With PBE, we obtain for Te₃MoO₁₂ (R-3, No. 148) (+0.5% biaxial strain in the (0001) plane) an energy relative to the unstrained cell of 0.266 meV/atom and a mean in-plane stress, positive in tension of 0.978 GPa.

With MACE-MPA-0 (machine-learned potential), we obtain for CoPd (Cmmm) (+1% uniaxial strain along [001]) an energy relative to the unstrained cell of 0.430 meV/atom and a uniaxial stress, positive in tension of 1.030 GPa.

With SevenNet-l3i5 (machine-learned potential), we obtain for SnMgPb₃S₅ (I4mm, No. 107) (+1% biaxial strain in the (100) plane) an energy relative to the unstrained cell of 1.112 meV/atom and a mean in-plane stress, positive in tension of 0.687 GPa.

Calculations on Al₃Zr₂C₄ (P6₃/mmc, No. 194) (+3% shear strain between [0001] and [11-20]) with PET-MAD-S 1.6 (machine-learned potential) yield an energy relative to the unstrained cell of 5.479 meV/atom and a shear stress of 4.846 GPa.

Calculations on LaYTa2O8 (C2) (+1.5% biaxial strain in the (001) plane) with SevenNet-0 (machine-learned potential) yield an energy relative to the unstrained cell of 3.139 meV/atom and a mean in-plane stress, positive in tension of 2.376 GPa.

With PBEsol, we obtain for Ge₇Si (C2/m, No. 12) (+1% biaxial strain in the (001) plane, other dimensions held) an energy relative to the unstrained cell of 2.408 meV/atom and a mean in-plane stress, positive in tension of 1.741 GPa.

With PET-OMat-S (machine-learned potential), we obtain for an atomically thin sheet of SnHfS₂Se₂ (-1.5% biaxial strain in its plane) an energy relative to the unstrained cell of 4.436 meV/atom and a mean in-plane stress, positive in tension of -1.201 N/m.

With PBEsol, we obtain for Sn3GeO8 (P2) (-1% uniaxial strain along [010]) an energy relative to the unstrained cell of 0.776 meV/atom and a uniaxial stress, positive in tension of -1.986 GPa.

With PET-OMAD-S+D3(BJ) (machine-learned potential), we obtain for La3ScO6 (R3) (-0.8% biaxial strain in the (0001) plane) an energy relative to the unstrained cell of 1.549 meV/atom and a mean in-plane stress, positive in tension of -1.592 GPa.

Calculations on Hg2STe (P3m1) (+2% biaxial strain in the (0001) plane) with PBEsol yield an energy relative to the unstrained cell of 5.151 meV/atom and a mean in-plane stress, positive in tension of 1.486 GPa.

With r2SCAN, we obtain for Al₂GaInAsSb₃ (Pm, No. 6) (-1% uniaxial strain along [010]) an energy relative to the unstrained cell of 0.789 meV/atom and a uniaxial stress, positive in tension of -0.865 GPa.

With PET-OMat-S+D3(BJ) (machine-learned potential), we obtain for an atomically thin sheet of Ge₃Si₃P₄As₂ (+1% biaxial strain in its plane) an energy relative to the unstrained cell of 1.870 meV/atom and a mean in-plane stress, positive in tension of 0.933 N/m.

With PET-OMAD-S (machine-learned potential), we obtain for Hg₂CdTe₃ (C2, No. 5) (+1.5% uniaxial strain along [100]) an energy relative to the unstrained cell of 0.674 meV/atom and a uniaxial stress, positive in tension of 0.483 GPa.

Calculations on Ga₂Cu₉Au (P3m1, No. 156) (+1.6% biaxial strain in the (0001) plane, other dimensions held) with PET-OMAD-S (machine-learned potential) yield an energy relative to the unstrained cell of 6.112 meV/atom and a mean in-plane stress, positive in tension of 4.570 GPa.

With PBE, we obtain for ilmenite-type ZnTiO3 (R-3) (+2.4% uniaxial strain along [11-20]) an energy relative to the unstrained cell of 3.334 meV/atom and a uniaxial stress, positive in tension of 4.373 GPa.

With PET-MAD-S 1.6 (machine-learned potential), we obtain for Sc₄YN₅ (I4/m, No. 87) (+2% biaxial strain in the (110) plane) an energy relative to the unstrained cell of 11.57 meV/atom and a mean in-plane stress, positive in tension of 7.490 GPa.